DFT results

Q: What does PBEsol give for GeSiTi (#22) (+1% biaxial strain parallel to (001))?
A: The a-axis length is 4.926 Å, the unit cell dimension b is 8.446 Å, the lattice parameter c is 8.587 Å, the density is 5.525 g/cm³, the nearest-neighbor distance averaged over all atoms is 2.572 Å and the shortest Si nearest-neighbour distance is 2.570 Å.

Task: estimate the rVV10 result for SnCdSeTe (R3m) (on the lattice of SnGeSeTe).
Answer: nearest-neighbor distance averaged over all atoms 2.980 Å and mean distance d_avg of the 6 nearest atoms from the Cd site 3.023 Å

Q: What does PBEsol give for CoIrNi2Si4 (#6)?
A: The volume per atom is 12 Å³ per atom.

Q: What does PBE+U give for Ba4Co6O13Y2 (#69)?
A: The a-axis length is 7.853 Å, the unit cell dimension b is 8.084 Å and the lattice parameter c is 22.93 Å.